Calculations on a freestanding (100)-oriented tetragonal ZrO₂ (P42/nmc) thin film with a thickness of 8 cation layers (indexed on a 3.6 × 3.6 × 5.2 Å cell, with 1 NH3 taken up on each face per 37 Å² cell) with one-shot HSE06 on r2SCAN+rVV10 orbitals and geometries (remark: not checked against measurements; it may have no barrier to the lower form; sensitive to the arrangement of H; only metastable; the k-mesh can miss a band edge) yield an ionisation energy (mean of both faces) of 6.36 eV, an electron affinity (mean of both faces) of 1.28 eV and a calculated band gap (counting any surface states) of 5.07 eV.

With one-shot HSE06 on r2SCAN+rVV10 orbitals and geometries, we obtain for an unsupported (010) nanosheet comprising 2 cationic layers of orthorhombic Pca21-Hf₀.₅Zr₀.₅O₂ (polar axis c, Hf and Zr in alternate planes, bare) (remark: this method missed its lab check; it may have no barrier to the lower form; only metastable; the k-mesh can miss a band edge) an ionisation energy (from the bulk band edge, mean of both faces) of 8.02 eV.